DFT results

Within HSE06+D3, cubic cesium silver bismuth bromide (Fm-3m, no. 225) is found to have a bulk modulus of 26 GPa. In the lab, it shows a bulk modulus of 27.3 GPa.
Within optB86b-vdW, sphalerite zinc telluride is found to have a bulk modulus of 46 GPa. Experiment gives it a bulk modulus of 50.9 GPa.
rock-salt lithium chloride was studied in DFT (r2SCAN), where its bulk modulus equals 35 GPa. Experimentally, LiCl (Fm-3m) has a bulk modulus of 29.8 GPa (rocksalt, 298 K, isothermal, from compiled compressibilities).
RbH2PO4 (I-42d) was studied in DFT (LDA), where its bulk modulus equals 37 GPa.
dolomite (calcium magnesium carbonate) was studied in AM05, Reuss's bound, as under hydrostatic pressure, where its bulk modulus equals 85 GPa. In the lab, CaMg(CO3)2 (R-3) shows a bulk modulus of 94.9 GPa (dolomite, isotropic polycrystal average).
Within r2SCAN+D3, orthorhombic dicalcium ferrite (Pnma, no. 62) is found to have a bulk modulus of 141 GPa.
orthorhombic samarium aluminate (Pnma, no. 62) was studied in revTPSS, where its bulk modulus equals 190 GPa. Experimentally, it has a bulk modulus of 198 GPa (perovskite, isotropic aggregate).
hexagonal rhenium tetraboride (P63/mmc, no. 194) was studied in B3LYP, where its bulk modulus equals 311 GPa.